DFT results

When the elementary step SiF₂I₂* → SiFI₂* + F* on the Si-terminated (011) surface of MnP-type RhSi (axes b < a < c) is calculated with rev-vdW-DF2 (remark: not checked against measurements), the ΔE of reaction with adsorbates at infinite separation is -1.37 eV.

We ran scalar-relativistic LDA on a neutral Fe atom interacting with a neutral Ta atom in vacuum (lowest-energy state found, with respect to the isolated atoms) (remark: not checked against measurements) and found that its energy relative to the separated atoms at R = 0.3 Å is 10372.8 eV, its energy relative to the separated atoms at R = 0.35 Å is 6871.1 eV, its energy relative to the separated atoms at R = 0.4 Å is 4638.3 eV, its energy relative to the separated atoms at R = 0.45 Å is 3216.2 eV, its energy relative to the separated atoms at R = 0.5 Å is 2293.2 eV and its energy relative to the separated atoms at R = 0.6 Å is 1228.5 eV.

We ran rev-vdW-DF2 on CHC-covered Si-terminated TaSi₂(101̄2) (in-plane cell area 1.53 nm²) and found that its electron work function at a surface coverage of 4.6 nm⁻² is 4.31 eV and its average Bader charge per adsorbate at a coverage of 4.6 nm⁻² is -2.21 e.

When the point defect Nb_Si in nickel monosilicide (#62) is calculated with r²SCAN + defect scattering theory (remark: not checked against measurements), the orientationally averaged specific residual resistivity (dilute limit) is 34.7 μΩ cm per at.%, the residual resistivity increase per at.% of defects along [100], dilute limit is 28.6 μΩ cm per at.%, the b-axis residual resistivity per atomic percent in the dilute limit is 40.2 μΩ cm per at.% and the Δρ_0,c per at.% in the dilute limit is 35.2 μΩ cm per at.%.

We ran transition-state theory on ωB97M-V//PBE0-D3(BJ) on the gas-phase reaction As(OEt)3 → AsH(OEt)2 + MeCHO (remark: not checked against measurements) and found that its log10 of the first-order rate coefficient at the high-pressure limit, in s⁻¹, at 200 °C is -11.1, its log10 of the first-order rate coefficient at the high-pressure limit, in s⁻¹, at 300 °C is -6.9 and its log10 of the first-order rate coefficient at the high-pressure limit, in s⁻¹, at 400 °C is -4.0.

When (Ga, Ta) co-doped monoclinic ZrO₂ (P21/c) with 12.5% Ga and 12.5% Ta on the cation sites (cell and ions relaxed to zero stress, single Zr₂₄Ga₄Ta₄O₆₄ SQS cell) is calculated with r²SCAN+rVV10 (remark: not checked against measurements), the relative energy (polar Pca2_1 phase = 0) is -36.1 meV per formula unit.

We ran r²SCAN+rVV10 on antipolar orthorhombic (Pbca) Hf0.5Zr0.5O2 with Al on 6.25% of the cation sites, Ge on 3.12% of the cation sites and compensating vacancies on 1.56% of the O sites (stress-free, one quasi-random Zr15Hf14Al2GeO63 cell) (remark: not checked against measurements) and found that its relative energy (polar Pca2_1 phase = 0) is 12.2 meV per formula unit.

When the first intermediate in the aqueous cleavage of the Si-C bond of Si(OH)3-C(SiH3)3 (a cluster model of SiC or SiCO) by HF2⁻ (3 further explicit waters, etchant at 1 mol/L, associative path; at this point: adduct) is calculated with B3LYP-D4/C-PCM, the d(Si–C) for the bond to the leaving group is 1.907 angstrom, the Si-F bond length (entering group) is 1.769 angstrom and the angle between the newly bound group and the leaving group at the reaction center is 91 degrees.

We ran ωB97X-D3(BJ) on gaseous SiCl2(NMe2)2⁺ (doublet, cation of: dichlorobis(dimethylamino)silane) and found that its energy of zero-point vibrations is 4.619 eV.

We ran r²SCAN+rVV10 on a surface N atom (bonded to 3 Al, and to Si of the adsorbate; 0.2 Å above the adsorbate-free surface's top heavy atom) beside reacted SiHMe3 (split into C2H7Si (on Al and N) and CH3 (on Al)) on pristine AlN (101̄0) facet (adsorbate coverage of 1.08 per nm²) (remark: other products may be lower) and found that its N-Al bond length (min) is 1.93 angstrom, its d_max(N–Al) is 1.98 angstrom and its N–Si bond length to the adsorbate is 1.74 angstrom.

We ran r²SCAN+rVV10 on atomic H adsorbed on fluorinated bixbyite In2O3(111), with 10.1 F per nm² (0.56 adsorbates per nm²) (remark: a self-trapped state could be lower; the gap nearly closes, so it's sensitive to the cell and method; one of several forms of this termination) and found that its E_ads,nl (nonlocal dispersion part of the adsorption energy) is -0.04 eV, its change in zero-point energy upon adsorption is 0.32 eV and its highest harmonic wavenumber of the adsorbate is 3285 1/cm.

We ran r²SCAN on the Σ17 [001] symmetric tilt grain boundary on the (530) plane of diamond-type Si (remark: not checked against measurements) and found that its grain boundary energy per unit area is 0.644 J m-2 and its interfacial excess volume per unit area is 0.01 angstrom.

We ran LAK on r²SCAN geometries on an O atom (bonded to 1 Ga and 3 Zn; 2.66 Å from the defect) at an O vacancy (charge 0; the missing O was bonded to 2 In and 1 Zn; nearest metals Zn at 1.7 Å, In at 1.8 Å, In at 2.2 Å, Zn at 2.7 Å and Zn at 3.1 Å) in amorphous form of InGaZnO₄ (remark: such values missed their lab check; a learned potential made the glass) and found that its ¹⁷O quadrupolar coupling constant C_Q is 1.73 MHz.

We ran r²SCAN + a Boltzmann size-effect model on Ni₄SiY (#65) ((001) top surface, current along [110], single crystal, fully diffuse surfaces, setting with a < b) (remark: not checked against measurements; its bulk resistivity comes from a calculation that missed its lab check) and found that its ρ(295 K) of a square wire, w = h = 5 nm is 31.0 uOhm cm, its ρ(295 K) of a square wire, w = h = 10 nm is 22.3 uOhm cm and its ρ(295 K) of a square wire, w = h = 20 nm is 17.9 uOhm cm.

We ran RPBE//rev-vdW-DF2 on the splitting of surface-bound Si₂H₆ into 2 surface-bound SiH₃ fragments on rhodium(111) with a pre-existing chlorine coverage of 4.0 atoms per nm² (in-plane cell area 1.01 nm²) (remark: an adsorbed state may be short-lived; the path may rise further; only an estimate, as no saddle converged; further bonds break past the saddle) and found that its reverse activation barrier from the separately adsorbed products is 2.76 eV.

We ran ωB97M-V/SMD//B3LYP-D4 with no outer waters on aqueous [Ga(H2PO4)(OH)(H2O)4]⁺ (octahedral, singlet, ligand bound by 1 phosphoryl O, protonated at phosphoryl O ×2; ligand, in any protonation state: phosphate) and found that its Wiberg bond order from Ga to the ligand's phosphoryl O is 0.48, its Ga-OH bond order (Wiberg) is 0.67, its lowest Wiberg index between gallium and an aqua ligand is 0.34 and its max Wiberg BO for Ga–aqua bonds is 0.37.

When MgPtSr (#62) (r2SCAN-relaxed structure, b < a < c) is calculated with PBEsol + Boltzmann transport with a constant mean free path (remark: not checked against measurements), the relative resistivity change in a transverse magnetic field (orbital effect, averaged over three axes, B times mean free path of 100 T nm) is 2.3 %, the relative resistivity change in a transverse magnetic field (orbital effect, averaged over three axes, B times mean free path of 1000 T nm) is 51 %, the orbital Δρ/ρ (B ∥ I, three-axis average, Bℓ = 100 T nm) is 0.86 % and the orbital Δρ/ρ (B ∥ I, three-axis average, Bℓ = 1000 T nm) is 12 %.

When Al₇Ca₃Cu₂ (#166) (r2SCAN-relaxed structure) is calculated with GGA-PBEsol, the resistivity–mean free path product for transport along a, constant-λ approximation is 13.1 ×10⁻¹⁶ Ω m², the (ρ₀λ)_c, constant mean free path is 23.6 ×10⁻¹⁶ Ω m² and the ρ×λ figure of merit (constant mean free path, from the isotropic average of the conductivity tensor) is 15.4 ×10⁻¹⁶ Ω m².

We ran RPBE//rev-vdW-DF2 on the elementary step HCO* + * → CH* + O* on Ir(111) and found that its transition-state energy relative to the adsorbed reactant is 1.55 eV.

When O-vacancy defect near the interface of an amorphous SiO₂ film on amorphous InGaZnO₄ (a-InGaZnO₄ side of interface 2, d = 3.1 Å) is calculated with HISS (remark: one site in one model; the glass itself may hold the carrier; a lower structure may be missing; the same calculation in HSE06 missed its lab check), the (+2/0) charge transition level above the VBM of amorphous InGaZnO₄ is 2.94 eV.

When Sc4Ir7Ge6 (Im-3m) (r2SCAN structure) is calculated with LAK + Boltzmann transport with a constant relaxation time (remark: the same calculation in r2SCAN missed its lab check on Hall coefficients for a constant mean free path), the ordinary Hall effect (OHE) coefficient at 295 K (weak field, negative for electrons) is -2.31 ×10⁻¹⁰ m³/C.

We ran r²SCAN+rVV10 on AlHMe2 adsorbed on hydroxylated monoclinic ZrO2(-111), with 4.5 bridging OH per nm² (coverage 0.75 per nm², intact) (remark: a bond of the surface opens) and found that its Bader net charge on the adsorbed molecule or its fragments is 0.23 e and its adsorption-induced vacuum level shift is 0.51 eV.

We ran HSE on the point defect Co_Al in ordered Sc₀.₁₂₅Al₀.₈₇₅N (#8) (alloy with ordered site occupancy, 2a crystallographic site with 4 adjacent nitrogen atoms, 1.91 Å away on average) (remark: this method missed its lab check on levels) and found that its emission FWHM at room temperature for electron capture in charge state 0 is 0.58 eV.

When the reaction [C2H5O]* + Ru(EtCp)2 → EtCp* + [C2H5O]Ru(EtCp) (Ru(EtCp)2 = bis(ethylcyclopentadienyl)ruthenium) at a full inhibitor layer of ethanol (bound by EtOH → C2H5O* + ½ H2; 5.4 per nm²) on pristine Co(0001) (in-plane cell area 1.47 nm², pressure of the gas 10 Pa) is calculated with transition-state theory on rev-vdW-DF2//r²SCAN+rVV10 (remark: not checked against measurements; a higher saddle may lie on the way; an inhibitor lifts off the surface, over an unknown barrier; an unconfirmed saddle; with estimated vibrations), the log10 of the first-order rate constant for reaction of the adsorbed species, in s⁻¹, at 250 °C is -18.2.